Computed values

single Ru atom on freestanding 1T-HfSe₂ monolayer with two Se vacancies at nearest sites on opposite faces
functional: HSE06+rVV10 on r²SCAN+rVV10 geometries
remark: not checked against measurements; the empty opening is metastable; leaving the opening costs more
barrier to pass through the sheet from where it lands: 1.51 eV

slab of Ge(110) whose top-layer atoms are each capped with one H, etch step (*Ge)(*GeH)2GeH + HBr(g) → (*Ge)(*GeH)2GeBr + H2(g) (HBr replacing H), 1.36 nm² surface cell
functional: RPBE//r²SCAN+rVV10
remark: not checked against measurements; includes a rearrangement after desorption
desorption energy of the gaseous product: -0.82 eV

amorphous phase of In-Ga-Zn-O with 2:1:1 cation stoichiometry, In atom (bonded to 5 O and 1 H; to 5 O without the defect; 1.96 Å from the defect) at an O vacancy holding one H (charge +1; as H on metal; the missing O was bonded to 3 In and 1 Ga; nearest metals In at 2.0 Å, Ga at 2.0 Å, In at 2.7 Å, In at 3.3 Å and Ga at 3.6 Å)
functional: LAK on r²SCAN geometries
remark: such values missed their lab check, which had only other elements; a learned potential made the glass
quadrupole coupling C_Q of ¹¹⁵In: -214 MHz

V_Si near the interface of a pseudomorphic Si₀.₅Ge₀.₅ epilayer on Si(001), depth 2.0 Å in Si (interface 1), site coordinated by 4 Si
functional: hybrid DFT (HSE06)
remark: one site in one model
net spin moment (charge state 0): 0.00 μB
shortest distance across the vacancy, Si-Si (charge state 0): 2.97 Å